Simulation summary

At the transition-state theory on rev-vdW-DF2//r2SCAN+rVV10 level, the reaction GeH4(g) → GeH3* + H* (dissociative adsorption) at the two atoms of one dimer (bare Ge and bare Ge) on 2×1-reconstructed clean Ge(001) (2.56 nm² cell) (remark: r2SCAN+rVV10 missed its lab check on barriers) shows a log rate (base 10, s⁻¹ per free site) with the gas at 1 Torr as the initial state, at 300 °C of -0.4, a log rate (base 10, s⁻¹ per free site) with the gas at 1 Torr as the initial state, at 400 °C of 0.1, a log rate (base 10, s⁻¹ per free site) with the gas at 1 Torr as the initial state, at 500 °C of 0.5, a log k (base 10, s⁻¹) referenced to the adsorbed state, T = 300 °C of 6.8, a log k (base 10, s⁻¹) referenced to the adsorbed state, T = 400 °C of 7.6 and a log k (base 10, s⁻¹) referenced to the adsorbed state, T = 500 °C of 8.2.